DFT results

Formula	Space group	Case	measured	Method	Remark	Result
Sn2Pb3Si3	R3m	+1% isotropic strain within the (0001) plane	-	PET-MAD-S 1.6 (machine-learned potential)	-	volume 31.9 Å³/atom
MnCoPd3Pt3	Pmm2	[010], [100] shear strain component = +2.25%	-	PBE	-	⟨dNN⟩ 2.723 Å; smallest first-neighbour distance of palladium 2.723 Å; longest Pd–X distance (X = first-shell neighbor) 2.787 Å
HfSnS2Se2	-	ultrathin sheet	-	HSE06	doubtful: the step to a band edge, which was taken from another method's bands, may not hold here	E_vac − E_VBM 6.19 eV
B3Sb2As	Imm2	-0.75% isotropic strain within the (001) plane	-	PBEsol	doubtful	static k value 11.5
BN	Fmm2	-3.6% isotropic strain within the (010) plane	-	optB88-vdW	-	lowest ω_opt(Γ) (< 0 if imaginary) 678.0 1/cm
AgZr2	Fd-3m	-	-	PBE	-	DOS within ~0.4 eV of EF 1.330 states/eV per atom; relative energy vs. the Cmmm polymorph -7.32 meV atom⁻¹
SrNi2Sb2	P-4m2	-	-	LDA	-	ΔEf -0.08 eV atom⁻¹
Mg7La	P4/mmm	+2% biaxial strain in (001), no Poisson relaxation	-	PBEsol	-	lowest ω_opt(Γ) (< 0 if imaginary) 58.16 1/cm
MgCd3Zn2S6	P3m1	-	-	PBE	-	calculated E_gap 1.35 eV
PbCdSSe	P3m1	-	-	mBJ	-	calculated minimum direct band gap 2.622 eV
Nb2CN	P4/mmm	+3% shear strain between [001] and [110]	-	PBE	doubtful: the differences between the cells may be largely numerical noise or rounding	DOS within ~0.2 eV of EF 0.455 states/eV per atom
HfSe2	-	ultrathin sheet, +0.8% in-plane biaxial strain	-	LDA	-	E_vac − E_VBM 5.66 eV
NbWS2Se2	-	ultrathin sheet, +3% in-plane biaxial strain	-	revPBE	-	DOS within ~0.2 eV of EF 0.482 states/eV per atom; elastic strain energy 23.66 meV atom⁻¹; average in-plane stress (tensile positive) 3.687 N/m
GeSb2Se2Te2	Imm2	-	-	PET-OMAD-S (machine-learned potential)	-	ΔEf -0.08 eV atom⁻¹
fcc Ir	Fm-3m	-	bulk modulus = 357 GPa	PBE	-	K0 348 GPa
FeMn2CSn	P4/mmm	[100] axis strained by +3%, remaining dimensions unchanged	-	PBE	-	magnetic moment per atom 0.80 μB per atom
ordered Cd0.5Zn0.5Se	R3m	-	-	r2SCAN+D4	-	volume 25.4 Å³/atom
K4OI2	I4/mmm	+1% isotropic strain within the (100) plane	-	PET-OMat-S+D3(BJ) (machine-learned potential)	-	volume 34.6 Å³/atom
HfNb2TiO8	Pm	-	-	PBEsol	-	DOS within ~0.4 eV of EF 0.456 states/eV per atom
AlB2-type CaSi2	P6/mmm	-	-	PBE+D3(BJ)	doubtful	average Fermi velocity 6.505 10⁵ m/s
ordered NbGe0.5Sn0.5	P-6m2	-	-	PBE	-	ΔEf -0.11 eV atom⁻¹
MgZn2Te3	Imm2	-	-	SevenNet-l3i5 (machine-learned potential)	-	volume 31.2 Å³/atom
Li2MgSn	P63/mmc	-	-	PET-MAD-S 1.6 (machine-learned potential)	-	elastic stiffness coefficient c44 13.19 GPa; Voigt-Reuss-Hill Poisson ratio ν_VRH 0.210; longitudinal acoustic velocity (polycrystalline average) 4.544 km s⁻¹; vt (polycrystal) 2.753 km s⁻¹; θD from the mean sound velocity 325.3 K
Mn2AlSb	P21	[001] axis strained by +2%, remaining dimensions unchanged	-	PBEsol	-	DOS within ~0.2 eV of EF 0.566 states/eV per atom; near-EF spin polarization -32.65 %; maximum local spin moment 2.502 μB